Simulation summary

Formula	Symmetry	Theory	Electronic DOS in a window of about ±0.2 eV centered on the Fermi energy [states/eV per atom]
tetragonal W-Ir-Ag compound WIr$_{4}$Ag$_{3}$	No. 139	TM	0.935